Simulation summary

Formula, Space group, Functional, Remark, Calculated band gap [eV]
SrY2Se4, P2/m, HSEsol, -, 1.93
lithium fluorosulfate, R-3, r2SCAN+rVV10, -, 6.89
RbIn(SeO4)2, R-3, hybrid DFT (HSE06), -, 5.11
Li3Ni2Si3, Pn-3m, DFT (PBE), -, 0.00
Ba2GaTaO6, Fm-3m, an optimally tuned hybrid with spin-orbit coupling, -, 6.00
Rb2SmScTe4, R-3m, hybrid DFT (HSE06), 4f levels left out, 1.70
caesium tetrabromocadmate, P2_1/m, r2SCAN+rVV10, -, 3.74
Li2Nd2Si3, Cmcm, DFT (PBE), 4f levels left out, 0.00